tetragonal As2 Pd1 Zr1 (100) (No. 129) (5.8 Å slab) was studied in optB88-vdW (remark: doubtful), where its N(E) within ~0.2 eV of E_F equals 0.725 states/eV per atom.